Calculated properties

formula; symmetry; functional; G-modulus [GPa]; Young modulus [GPa]
RbFe3Mo2O11; P321; r2SCAN+U; 19; 48
Sc3Ti4N8; I4/mmm; DFT-r2SCAN; 181; 431
trigonal V3Co2Ru6Zn; P-3m1, No. 164; DFT-r2SCAN; 111; 289
rhombohedral NaPb2O4; R-3m, No. 166; DFT-r2SCAN; 32; 84
NaSc3Ti5V6N15; C2; DFT-PBEsol; 166; 406
orthorhombic LiNiMo2N4; Pbcm, No. 57; DFT-PBEsol; 113; 292
rhombohedral MnFe; R-3m, No. 166; DFT-r2SCAN; 59; 152
tetragonal KLiMn5Cu2As5; P4/nmm, No. 129; DFT-r2SCAN; 21; 54
trigonal Hf4CrC3P2; P-3m1, No. 164; DFT-r2SCAN; 144; 345
monoclinic Ca2Al5F19; P2_1/m, No. 11; DFT-r2SCAN; 57; 130
tetragonal Cu2ThO4; I4_1/a, No. 88; DFT-r2SCAN; 61; 163
tetragonal MnPdPt; I4/mmm, No. 139; DFT-r2SCAN; 73; 193
orthorhombic Cu3MgCo8O16; C222, No. 21; r2SCAN+U; 86; 226
rhombohedral InSnTe; R-3m, No. 166; DFT-r2SCAN; 12; 30
orthorhombic Ca2Si; -; r2SCAN+rVV10; 25; 61
rhombohedral Y2NiRuHg2Zn6; R3m, No. 160; DFT-r2SCAN; 43.4; 115